DFT results

| formula | symmetry | system | method | shortest interatomic distance to Sc in the bulk crystal [Å] | Löwdin charge of Sc in the bulk [e] |
|---|---|---|---|---|---|
| Nb | Im-3m | Sc on Nb's site at the 1/2⟨111⟩ edge dislocation, Burgers vector 1/2⟨111⟩, line along ⟨112⟩, glide plane (110), one defect per 8.0 Å of line | DFT-PBEsol | 2.90 | 0.33 |